First-principles data

## indium rhodium sulfide (InRh5S8) in F-43m
r2SCAN meta-GGA results
electronic density of states at the Fermi level N(EF): 0.11 per eV per atom

## Zr3Co8Ni intermetallic in R3m
r2SCAN meta-GGA results
electronic density of states at the Fermi level N(EF): 0.90 per eV per atom

## Hf3Zr3ZnBi2 intermetallic in P-62m
r2SCAN meta-GGA results
electronic density of states at the Fermi level N(EF): 0.45 per eV per atom

## CaPtGa3 intermetallic in I4mm
r2SCAN meta-GGA results
electronic density of states at the Fermi level N(EF): 0.37 per eV per atom

## ZrRu4Ga3 intermetallic in R-3m
r2SCAN meta-GGA results
electronic density of states at the Fermi level N(EF): 0.70 per eV per atom

## Ni3VSe3S in R3m
r2SCAN meta-GGA results
electronic density of states at the Fermi level N(EF): 0.35 per eV per atom

## YSc2Ag6 in C2/m
r2SCAN meta-GGA results
electronic density of states at the Fermi level N(EF): 0.45 per eV per atom

## WRh3 intermetallic in Pmmn
r2SCAN meta-GGA results
electronic density of states at the Fermi level N(EF): 0.85 per eV per atom

## BaCaPtGa intermetallic in Amm2
r2SCAN meta-GGA results
electronic density of states at the Fermi level N(EF): 0.57 per eV per atom

## CdIn4Sb4S in R3m
r²SCAN+rVV10 results
electronic density of states at the Fermi level N(EF): 0.002 per eV per atom

## Y3Fe7Ga2 intermetallic in R-3m
r2SCAN meta-GGA results
electronic density of states at the Fermi level N(EF): 0.59 per eV per atom

## SrYIn6 intermetallic in P4/mmm
r2SCAN meta-GGA results
electronic density of states at the Fermi level N(EF): 0.50 per eV per atom

## Pd2Cu4Au3 intermetallic in C2/m
r2SCAN meta-GGA results
electronic density of states at the Fermi level N(EF): 0.32 per eV per atom

## NiCuAuZn intermetallic in F-43m
r2SCAN meta-GGA results
electronic density of states at the Fermi level N(EF): 0.41 per eV per atom

## La5Bi2O12 in C2/m
r2SCAN meta-GGA results
electronic density of states at the Fermi level N(EF): 0.12 per eV per atom

## TmZn12 intermetallic in I4/mmm
r2SCAN meta-GGA results
electronic density of states at the Fermi level N(EF): 0.18 per eV per atom